With MEAM (force field), we obtain for Mn3Ni7 (No. 12) (remark: not the ground state) a lowest optical phonon at the zone centre (negative if imaginary) of 124.0 cm⁻¹.
Calculations on CuZr (No. 221) (uniaxial [111] strain of +1.5%) with MACE-MPA-0 (machine-learned potential) yield a lowest optical phonon at the zone centre (negative if imaginary) of 121.4 cm⁻¹.
With DFT (PBEsol), we obtain for Ga5Sn3 (P4/mmm) a lowest optical phonon at the zone centre (negative if imaginary) of 23.31 cm⁻¹.
With PET-OMat-S (machine-learned potential), we obtain for Si2CP4 (Aea2) a lowest optical phonon at the zone centre (negative if imaginary) of 65.32 cm⁻¹.